First-principles data

Q: What does HSE06 give for Cd2Cs2OSe2 (010) (#12) (10.8 Å slab)?
A: The ionization energy is 4.97 eV.

Q: What does PBEsol give for substitutional Hf on the Mo site in 2H-MoSe2 (1 in every 8 substituted) (remark: doubtful: it includes the strain energy of another functional's geometry)?
A: The substitution energy is -0.69 eV.

Task: estimate the r2SCAN result for ordered Mg0.25Hg0.5Zn0.25S (#160).
Answer: computed band gap 0.97 eV

Task: estimate the r²SCAN+D3(BJ) result for substitutional Ge on the As site (site 1 of 2) in As4S3SiY8 (#166) (1 in every 8 substituted).
Answer: substitution energy 1.54 eV

Task: estimate the PBEsol result for the (11-20) surface of ScInN2 (P3m1) (7.1 Å film).
Answer: ionization energy 4.51 eV

Q: What does PBEsol give for a neutral Si vacancy in ScHf5Si4 (P4/m) (40-atom cell)?
A: The density of states within about 0.4 eV of the Fermi level is 0.761 states/eV per atom.

Q: What does r2SCAN give for the neutral Te vacancy (site 3 of 4) in Ga4InTe7 (#31) (24-atom supercell, referenced to the pure elements) (remark: doubtful: the cells may be in different spin or electronic states, so their differences needn't come from the stated change)?
A: The formation energy is 1.23 eV.

Q: What does r2SCAN give for Hf3Mg5 (110) (#123) (4.4 Å slab)?
A: The mean distance to the nearest neighbour is 2.996 Å, the distance between the film's outermost nuclei is 2.159 Å and the shortest distance between two atoms is 2.914 Å.

Task: estimate the PBEsol+DMFT result for Ba2Cu3O4Br2 (Fmmm).
Answer: largest lasting moment of a d shell in the paramagnet 0.833 μB and largest instantaneous moment of a d shell 0.936 μB

Q: What does r2SCAN give for CoPt3 (110) (#123) (3.8 Å slab)?
A: The net magnetic moment is 0.88 μB/atom.

Task: estimate the HISS result for S2SnSr (001) (#11) (11.8 Å slab).
Answer: computed band gap 0.99 eV

Task: estimate the r2SCAN result for Ta substituting for Ca in Ba2CaRuO6 (Fm-3m) (1 in 4) (remark: not the ground state).
Answer: density of states within about 0.4 eV of the Fermi level 0.180 states/eV per atom, spin polarisation near the Fermi level 96.47 %, net spin moment of the cell 11 μB and largest spin moment on one atom 1.553 μB

Task: estimate the PBEsol result for ordered Ta0.5Nb1.5C (#31).
Answer: density of states within about 0.4 eV of the Fermi level 0.403 states/eV per atom, shear modulus (Hill average) 134.8 GPa, Young's modulus (Hill average) 342.7 GPa, Poisson's ratio (Hill average) 0.272, longitudinal speed of sound in a polycrystal 6.636 km/s and transverse speed of sound in a polycrystal 3.716 km/s

Task: estimate the r²SCAN+D3(BJ) result for ordered Hf2CSi0.5Ge0.5 (11-20) (#187) (6.5 Å slab) (remark: doubtful: this method may have relaxed the cell to another structure than the given one).
Answer: surface energy 2.52 J/m2

Q: What does HSE06 give for ordered Al0.75Ga0.25SbO4 (#5) (remark: doubtful: it includes the strain energy of another functional's geometry)?
A: The energy of mixing from GaSbO4 and AlSbO4 in the Pnc2 structure is 1.434 meV/atom.

Task: estimate the HSE06 result for neutral Ag on the Zn site (site 3 of 3) in AgGa3Sr2Zn4 (#115) (periodic cell with 30 atoms).
Answer: density of states within about 0.4 eV of the Fermi level 0.339 states/eV per atom

Q: What does HSE06 give for Ag2BeSe2SiTe2 (#5)?
A: The density is 5.498 g/cm³, the mean distance to the nearest neighbour is 2.423 Å, the lattice constant a is 8.638 Å, the lattice constant b is 10.78 Å, the lattice constant c is 5.980 Å and the β of the conventional cell is 133.7 °.

Task: estimate the r2SCAN result for AlInSc (11-20) (#187) (7.0 Å slab) (remark: doubtful).
Answer: density of states within about 0.2 eV of the Fermi level 0.667 states/eV per atom

Q: What does HSE06 give for the neutral Zn vacancy (next to 1 Y, 6 Zn and 7 Zr) in YZn6Zr5 (#71) (24-atom supercell, referenced to the pure elements) (remark: doubtful: it includes the strain energy of another functional's geometry)?
A: The formation energy is 2.05 eV.

Q: What does PBEsol give for Ga4ScTa2 (#139)?
A: The formation energy is -0.40 eV/atom.

Q: What does vdW-DF3-opt2 give for substitutional B on the C site (site 1 of 5) in C5Ta4V5W (#156) (doped with 20% boron)?
A: The density of states within about 0.4 eV of the Fermi level is 0.512 states/eV per atom.

Task: estimate the PBEsol result for a neutral Si vacancy (next to 1 Mo, 1 Nb, 5 Si and 3 W) in Nb2WMoSi8 (Cmm2) (36-atom cell).
Answer: density of states within about 0.4 eV of the Fermi level 0.341 states/eV per atom

Q: What does N12 give for BaO8Sn3Sr (#8)?
A: The formation energy is -2.11 eV/atom.

Task: estimate the r2SCAN result for a neutral interstitial O atom in ordered GaP0.25As0.5Sb0.25 (#111) (32-atom supercell, referenced to the pure elements).
Answer: formation energy -1.71 eV

Task: estimate the r2SCAN result for a neutral native Zr interstitial in S3SeSnZr (#31) (periodic cell with 24 atoms) (remark: doubtful).
Answer: net spin moment of the cell 0.256 μB and largest spin moment on one atom 0.035 μB

Task: estimate the HSE06 result for S substituting for F in MgTl2MnF6 (Fm-3m) (1 in 18).
Answer: computed gap between filled and empty levels 0.000 eV and largest spin moment on one atom 4.646 μB

Q: What does PBEsol give for the neutral N vacancy in BrCa2N (#166) (periodic cell with 28 atoms) (remark: doubtful)?
A: The net spin moment of the cell is 0.006 μB and the largest spin moment on one atom is 0.000 μB.

Task: estimate the HSE06 result for OZn (110) (#87) (5.8 Å slab).
Answer: computed band gap 3.24 eV
As measured, bulk OZn (P63mc) has a band gap of 3.2 eV (300 K).

Task: estimate the r2SCAN result for the (0001) surface of hcp Ba (P63/mmc) (10.7 Å film).
Answer: work function 2.29 eV
Experiment gives Ba (bcc, Im-3m) a work function of 2.5 eV (photoelectric).

Q: What does rev-vdW-DF2 give for In5NP2Sb2 (11-20) (#160) (8.4 Å slab) (remark: doubtful: it includes the strain energy of another functional's geometry)?
A: The surface energy is 0.33 J/m2.

Q: What does r²SCAN+rVV10 give for Br3IO3W2 (#8)?
A: The formation energy is -1.47 eV/atom.

Q: What does r2SCAN give for BaGa2MgZn (100) (#119) (9.1 Å slab)?
A: The work function is 3.32 eV.